| Formula | Space group | Case | Theory | Remark | Result |
|---|---|---|---|---|---|
| amorphous In-Ga-Zn oxide (In:Ga:Zn = 2:1:1) | - | In atom (bonded to 5 O at 2.06 to 2.29 Å), defect-free, quenched sample 5 | HSE06 on r2SCAN geometries | such values missed their lab check, which had only other elements; a learned potential made the glass | ¹¹⁵In quadrupolar coupling constant C_Q -214 MHz |
| IrAl | Pm-3m | freestanding (100) thin film (t = 1.05 nm), conduction along [011] at 300 K, 7 layers of atoms, each face ending in aluminum | PBEsol + non-self-consistent spin-orbit coupling on rescaled r2SCAN geometries | not checked against measurements; run without spin, though it may be magnetic | Sharvin conductance per unit width 7.75 G₀/nm; ballistic conductance per unit area 0.573 ×10¹⁵ S/m²; ballistic G/A as a fraction of the bulk value 1.87; CRTA conductivity divided by the bulk value at identical τ 1.11 |
| amorphous In-Ga-Zn-O (In:Ga:Zn = 4:2:3) | - | O atom (neighbours Ga at 1.92 Å (which has 4 O), Zn at 1.94 Å (4 O), Ga at 1.98 Å (5 O), In at 2.63 Å (5 O); 3.35 Å from the defect) at an O vacancy (charge 0; the missing O was bonded to 2 In and 1 Ga; nearest metals Ga at 1.4 Å, In at 1.8 Å, In at 2.3 Å, Zn at 2.7 Å and Zn at 3.4 Å) | LAK ΔSCF on r2SCAN geometries | not checked against measurements; a learned potential made the glass | ΔBE(O 1s) relative to the O mean in the defect-free film -0.13 eV |
| gaseous AlCl(NEtMe) | - | name: chloro(ethylmethylamido)aluminium | binary-encounter-Bethe (BEB) theory on Hartree-Fock orbitals with an ωB97M-V threshold | not checked against measurements | electron-impact total ionization cross section (TICS) at 50 eV 15.6 Å²; electron-impact total ionization cross section (TICS) at 70 eV 16.3 Å²; electron-impact total ionization cross section (TICS) at 100 eV 15.7 Å²; electron-impact total ionization cross section (TICS) at 200 eV 12.2 Å²; electron-impact total ionization cross section (TICS) at 500 eV 7.03 Å²; electron-impact total ionization cross section (TICS) at 1000 eV 4.23 Å² |
| pristine NiAl(110) | - | surface Al atom (bonded to 6 Ni and 2 Al, and to O of the adsorbate; 0.2 Å above the adsorbate-free surface's top heavy atom) beside intact adsorbed acetic acid, coverage 1.08 × 10¹⁴ cm⁻² | r2SCAN+rVV10 | at best metastable, as a reacted form is lower | Al-Ni bond length (min) 2.51 angstrom; longest Al-Ni bond distance 2.70 angstrom; shortest Al–Al bond 2.87 angstrom; largest bonded Al–Al distance 2.89 angstrom; substrate–adsorbate bond distance d(Al–O) 1.93 angstrom |
| wurtzite-structure GaN containing 12.5 at.% lithium and 12.5 at.% tantalum relative to total cations | - | zero stress, single Ga36Li6Ta6N48 SQS, monodomain state | DFT (r2SCAN) | not checked against measurements; functionals disagree widely | piezoelectric tensor element e33 -0.43 C/m2 |
| the gas-phase ion-pair formation e⁻ + Zr(MeCp)2(OMe) → Zr(MeCp)(OMe)⁺ + MeCp⁻ + e⁻ | - | - | r2SCAN-D4//ωB97X-D3(BJ) | not checked against measurements | 0 K thermochemical limit for the reaction 8.37 eV |
| TiAl | P4/mmm | freestanding (111) thin film (t = 0.46 nm), 2-atomic-layer film at 300 K, current flow parallel to [1-10], indexed in the four-atom cell setting | PBEsol on rescaled r2SCAN geometries | not checked against measurements; a lower magnetic state may have been missed | Sharvin conductance per unit width 4.60 G₀/nm; ballistic conductance per unit area 0.776 ×10¹⁵ S/m²; ballistic G/A as a fraction of the bulk value 0.874; CRTA conductivity divided by the bulk value at identical τ 0.709; majority-spin fraction of the ballistic conductance 37 % |
| bare wurtzite ZnO(10-10) | - | ordered monolayer of the thiol C10H5F17S (R-SH → RS* + H*, R = 1H,1H,2H,2H-perfluorodecyl, H* on a surface anion), 1.99 molecules per nm², 1 per cell | rev-vdW-DF2 | - | number of gauche torsions along the tails, N_g 0 per cell; average number of bonds to the surface 2 per molecule; mean d(S_mol–Zn_surf) 2.41 angstrom |
| the aqueous cleavage of the Si-Ge bond of SiH(OH)2-GeH3 (a cluster model of SiGe) by OH⁻ | - | 3 further explicit waters, etchant at 1 mol/L, associative path | r2SCAN-D4/SMD//B3LYP-D4 | this method missed its lab check; ωB97M-V's barriers for Ge and SiGe are far above those from measured etch rates | ΔG‡(25 °C, largest rise from reactants or any earlier minimum) 48.4 kJ/mol; log10(k_Eyring/s⁻¹) per bond at 25 °C with 1 mol/L etchant 4.3 |
| Cu | Fm-3m | V on Cu's site at the 1/2⟨110⟩ edge dislocation, Burgers vector 1/2⟨110⟩, line along ⟨112⟩, glide plane (111), one defect per 8.7 Å of line | RPBE on PBEsol geometries | the same calculation in r2SCAN missed its lab check | binding energy to the dislocation (positive = attractive) 0.09 eV |
| a 5-layer stack of BN in Ab Bc Ca Ac Cb stacking | - | sites lettered from the bottom, anions in capitals | r2SCAN+rVV10 | - | lattice const. (fixed to the 1L value) 2.498 angstrom |